First-principles data

compound	space group	case	functional	remark	result
C6H8AgN3O2	P21	electrons	r2SCAN with spin–orbit coupling	-	thermopower S with 1e+18 carriers/cm³ at 600 K -715 uV/K; thermopower S with 1e+19 carriers/cm³ at 600 K -517 uV/K; thermopower S with 1e+20 carriers/cm³ at 600 K -318 uV/K; thermopower S with 1e+21 carriers/cm³ at 600 K -121 uV/K
Tm(HCO2)3	R3m	holes	HSE06 hybrid DFT	-	thermopower S with 1e+18 carriers/cm³ at 600 K 832 uV/K; thermopower S with 1e+19 carriers/cm³ at 600 K 633 uV/K; thermopower S with 1e+20 carriers/cm³ at 600 K 435 uV/K; thermopower S with 1e+21 carriers/cm³ at 600 K 235 uV/K
InNbO4	Pnc2, no. 30	p-type conduction	HSE06 with spin–orbit coupling	-	thermopower S with 1e+18 carriers/cm³ at 600 K 757 uV/K; thermopower S with 1e+19 carriers/cm³ at 600 K 558 uV/K; thermopower S with 1e+20 carriers/cm³ at 600 K 361 uV/K; thermopower S with 1e+21 carriers/cm³ at 600 K 174 uV/K
Sr8PtSi2O14	C2	electrons	r2SCAN with spin–orbit coupling	-	thermopower S with 1e+18 carriers/cm³ at 600 K -733 uV/K; thermopower S with 1e+19 carriers/cm³ at 600 K -534 uV/K; thermopower S with 1e+20 carriers/cm³ at 600 K -335 uV/K; thermopower S with 1e+21 carriers/cm³ at 600 K -124 uV/K
Ag5(AsO4)F2	Amm2	electrons	HSE06 with spin–orbit coupling	-	thermopower S with 1e+18 carriers/cm³ at 600 K -454 uV/K; thermopower S with 1e+19 carriers/cm³ at 600 K -260 uV/K; thermopower S with 1e+20 carriers/cm³ at 600 K -98 uV/K
Ag2AlF5	Immm, no. 71	p-type conduction	HSE06 with spin–orbit coupling	The holes are so heavy that they may hop rather than move in bands, which the calculation assumes	thermopower S with 1e+18 carriers/cm³ at 600 K 841 uV/K; thermopower S with 1e+19 carriers/cm³ at 600 K 643 uV/K; thermopower S with 1e+20 carriers/cm³ at 600 K 445 uV/K; thermopower S with 1e+21 carriers/cm³ at 600 K 253 uV/K
Bi2Sn2Se5	P-3m1	holes	HSE06 with spin–orbit coupling	-	thermopower S with 1e+18 carriers/cm³ at 600 K 124 uV/K; thermopower S with 1e+19 carriers/cm³ at 600 K 228 uV/K; thermopower S with 1e+20 carriers/cm³ at 600 K 255 uV/K; thermopower S with 1e+21 carriers/cm³ at 600 K 93 uV/K
Rb2C6O4Br2·2H2O	P21/c	electrons	HSE06 with spin–orbit coupling	The electrons are so heavy that they may hop rather than move in bands, which the calculation assumes	thermopower S with 1e+18 carriers/cm³ at 600 K -763 uV/K; thermopower S with 1e+19 carriers/cm³ at 600 K -564 uV/K; thermopower S with 1e+20 carriers/cm³ at 600 K -365 uV/K; thermopower S with 1e+21 carriers/cm³ at 600 K -156 uV/K
Y4Te2SeS4	C2/m	electrons	HSE06 with spin–orbit coupling	-	thermopower S with 1e+18 carriers/cm³ at 600 K -691 uV/K; thermopower S with 1e+19 carriers/cm³ at 600 K -493 uV/K; thermopower S with 1e+20 carriers/cm³ at 600 K -298 uV/K; thermopower S with 1e+21 carriers/cm³ at 600 K -109 uV/K
Ba5SrS6	C2/m, no. 12	p-type conduction	HSE06 with spin–orbit coupling	-	thermopower S with 1e+18 carriers/cm³ at 600 K 722 uV/K; thermopower S with 1e+19 carriers/cm³ at 600 K 524 uV/K; thermopower S with 1e+20 carriers/cm³ at 600 K 331 uV/K; thermopower S with 1e+21 carriers/cm³ at 600 K 161 uV/K
Ca6Ge2O	Fm-3m, no. 225	p-type conduction	r2SCAN with spin–orbit coupling	The undoped crystal's own electrons and holes change the coefficient by 10 μV/K or more up to 10¹⁹ per cm³ at 600 K and up to 10²⁰ at 900 K, and the second set's often at heavier doping and lower temperature too. Those values, of which some even have their sign reversed, hang on the gap, and on giving electrons and holes the same relaxation time. r2SCAN usually makes a gap too narrow. HSE06 gives these bands a gap of 0.79 eV	thermopower S with 1e+18 carriers/cm³ at 600 K -256 uV/K; thermopower S with 1e+19 carriers/cm³ at 600 K 485 uV/K; thermopower S with 1e+20 carriers/cm³ at 600 K 383 uV/K; thermopower S with 1e+21 carriers/cm³ at 600 K 189 uV/K
RhSbS	P213	holes	HSE06 with spin–orbit coupling	-	thermopower S with 1e+18 carriers/cm³ at 600 K 640 uV/K; thermopower S with 1e+19 carriers/cm³ at 600 K 443 uV/K; thermopower S with 1e+20 carriers/cm³ at 600 K 253 uV/K; thermopower S with 1e+21 carriers/cm³ at 600 K 101 uV/K
BaAsF	Cmcm	electrons	HSE06 with spin–orbit coupling	-	thermopower S with 1e+18 carriers/cm³ at 600 K 0 uV/K; thermopower S with 1e+19 carriers/cm³ at 600 K 0 uV/K; thermopower S with 1e+20 carriers/cm³ at 600 K 0 uV/K; thermopower S with 1e+21 carriers/cm³ at 600 K 2 uV/K
TcP3	Pnma	electrons	HSE06 with spin–orbit coupling	-	thermopower S with 1e+18 carriers/cm³ at 600 K -641 uV/K; thermopower S with 1e+19 carriers/cm³ at 600 K -445 uV/K; thermopower S with 1e+20 carriers/cm³ at 600 K -263 uV/K; thermopower S with 1e+21 carriers/cm³ at 600 K -132 uV/K
Cs2NaTlF6	Fm-3m	electrons	HSE06 with spin–orbit coupling	-	thermopower S with 1e+18 carriers/cm³ at 600 K -546 uV/K; thermopower S with 1e+19 carriers/cm³ at 600 K -349 uV/K; thermopower S with 1e+20 carriers/cm³ at 600 K -166 uV/K; thermopower S with 1e+21 carriers/cm³ at 600 K -46 uV/K
MoS2	P-6m2, no. 187	n-type carriers	HSE06 with spin–orbit coupling	-	thermopower S with 1e+18 carriers/cm³ at 600 K -672 uV/K; thermopower S with 1e+19 carriers/cm³ at 600 K -475 uV/K; thermopower S with 1e+20 carriers/cm³ at 600 K -282 uV/K; thermopower S with 1e+21 carriers/cm³ at 600 K -120 uV/K
Mg3SeS2	Cc, no. 9	p-type conduction	HSE06 with spin–orbit coupling	-	thermopower S with 1e+18 carriers/cm³ at 600 K 736 uV/K; thermopower S with 1e+19 carriers/cm³ at 600 K 538 uV/K; thermopower S with 1e+20 carriers/cm³ at 600 K 341 uV/K; thermopower S with 1e+21 carriers/cm³ at 600 K 156 uV/K
RbAu(SO4)2	P-1, no. 2	n-type carriers	HSE06 with spin–orbit coupling	The electrons are so heavy that they may hop rather than move in bands, which the calculation assumes	thermopower S with 1e+18 carriers/cm³ at 600 K -811 uV/K; thermopower S with 1e+19 carriers/cm³ at 600 K -613 uV/K; thermopower S with 1e+20 carriers/cm³ at 600 K -414 uV/K; thermopower S with 1e+21 carriers/cm³ at 600 K -210 uV/K
Ba2PdTiO6	Fm-3m, no. 225	n-type carriers	HSE06 with spin–orbit coupling	-	thermopower S with 1e+18 carriers/cm³ at 600 K -678 uV/K; thermopower S with 1e+19 carriers/cm³ at 600 K -480 uV/K; thermopower S with 1e+20 carriers/cm³ at 600 K -281 uV/K; thermopower S with 1e+21 carriers/cm³ at 600 K -92 uV/K
AlVO4	C2221	electrons	r2SCAN with spin–orbit coupling	-	thermopower S with 1e+18 carriers/cm³ at 600 K -818 uV/K; thermopower S with 1e+19 carriers/cm³ at 600 K -619 uV/K; thermopower S with 1e+20 carriers/cm³ at 600 K -421 uV/K; thermopower S with 1e+21 carriers/cm³ at 600 K -224 uV/K
BaAg2SiSe2S2	C2	holes	HSE06 with spin–orbit coupling	-	thermopower S with 1e+18 carriers/cm³ at 600 K 470 uV/K; thermopower S with 1e+19 carriers/cm³ at 600 K 276 uV/K; thermopower S with 1e+20 carriers/cm³ at 600 K 109 uV/K
La2GeI2	R-3m	electrons	HSE06 with spin–orbit coupling	-	thermopower S with 1e+18 carriers/cm³ at 600 K -537 uV/K; thermopower S with 1e+19 carriers/cm³ at 600 K -437 uV/K; thermopower S with 1e+20 carriers/cm³ at 600 K -240 uV/K; thermopower S with 1e+21 carriers/cm³ at 600 K -63 uV/K
LaAgOS	P4/nmm, no. 129	p-type conduction	HSE06 with spin–orbit coupling	-	thermopower S with 1e+18 carriers/cm³ at 600 K 649 uV/K; thermopower S with 1e+19 carriers/cm³ at 600 K 451 uV/K; thermopower S with 1e+20 carriers/cm³ at 600 K 259 uV/K; thermopower S with 1e+21 carriers/cm³ at 600 K 100 uV/K
ordered Hg0.2Cd0.8S	R3m, no. 160	n-type carriers	r2SCAN with spin–orbit coupling	-	thermopower S with 1e+18 carriers/cm³ at 600 K -326 uV/K; thermopower S with 1e+19 carriers/cm³ at 600 K -149 uV/K; thermopower S with 1e+20 carriers/cm³ at 600 K -45 uV/K
HgZn3Se4	Pmn21	holes	HSE06 with spin–orbit coupling	-	thermopower S with 1e+18 carriers/cm³ at 600 K 580 uV/K; thermopower S with 1e+19 carriers/cm³ at 600 K 384 uV/K; thermopower S with 1e+20 carriers/cm³ at 600 K 205 uV/K; thermopower S with 1e+21 carriers/cm³ at 600 K 75 uV/K
chalcopyrite AgGaSe2	-	p-type conduction	HSE06 with spin–orbit coupling	-	thermopower S with 1e+18 carriers/cm³ at 600 K 579 uV/K; thermopower S with 1e+19 carriers/cm³ at 600 K 385 uV/K; thermopower S with 1e+20 carriers/cm³ at 600 K 214 uV/K; thermopower S with 1e+21 carriers/cm³ at 600 K 101 uV/K
WTeO6	R-3, no. 148	p-type conduction	HSE06 with spin–orbit coupling	-	thermopower S with 1e+18 carriers/cm³ at 600 K 805 uV/K; thermopower S with 1e+19 carriers/cm³ at 600 K 607 uV/K; thermopower S with 1e+20 carriers/cm³ at 600 K 409 uV/K; thermopower S with 1e+21 carriers/cm³ at 600 K 213 uV/K
MgGa2SnO6	R3	electrons	HSE06 with spin–orbit coupling	-	thermopower S with 1e+18 carriers/cm³ at 600 K -419 uV/K; thermopower S with 1e+19 carriers/cm³ at 600 K -227 uV/K; thermopower S with 1e+20 carriers/cm³ at 600 K -78 uV/K
IrSe2	Pnma, no. 62	p-type conduction	r2SCAN with spin–orbit coupling	The undoped crystal's own electrons and holes change the coefficient by 10 μV/K or more up to 10²¹ per cm³ at 300 K, up to 10²¹ at 600 K and up to 10²¹ at 900 K, and the second set's often at heavier doping and lower temperature too. Those values hang on the overlap, and on giving electrons and holes the same relaxation time. r2SCAN can close a real gap. HSE06 gives these bands no gap	thermopower S with 1e+18 carriers/cm³ at 600 K 18 uV/K; thermopower S with 1e+19 carriers/cm³ at 600 K 18 uV/K; thermopower S with 1e+20 carriers/cm³ at 600 K 21 uV/K; thermopower S with 1e+21 carriers/cm³ at 600 K 35 uV/K
WC-type MoC	-	n-type carriers	r2SCAN with spin–orbit coupling	The undoped crystal's own electrons and holes change the coefficient by 10 μV/K or more up to 10²¹ per cm³ at 300 K, up to 10²¹ at 600 K and up to 10²¹ at 900 K, and the second set's often at heavier doping and lower temperature too. Those values, of which some even have their sign reversed, hang on the overlap, and on giving electrons and holes the same relaxation time. r2SCAN can close a real gap. HSE06 gives these bands no gap	thermopower S with 1e+18 carriers/cm³ at 600 K 11 uV/K; thermopower S with 1e+19 carriers/cm³ at 600 K 11 uV/K; thermopower S with 1e+20 carriers/cm³ at 600 K 11 uV/K; thermopower S with 1e+21 carriers/cm³ at 600 K 10 uV/K
Ca4In2N	I41/amd, no. 141	n-type carriers	HSE06 with spin–orbit coupling	-	thermopower S with 1e+18 carriers/cm³ at 600 K 14 uV/K; thermopower S with 1e+19 carriers/cm³ at 600 K 14 uV/K; thermopower S with 1e+20 carriers/cm³ at 600 K 14 uV/K; thermopower S with 1e+21 carriers/cm³ at 600 K 17 uV/K
BiNbO4	Cmc21	holes	r2SCAN with spin–orbit coupling	-	thermopower S with 1e+18 carriers/cm³ at 600 K 780 uV/K; thermopower S with 1e+19 carriers/cm³ at 600 K 582 uV/K; thermopower S with 1e+20 carriers/cm³ at 600 K 385 uV/K; thermopower S with 1e+21 carriers/cm³ at 600 K 201 uV/K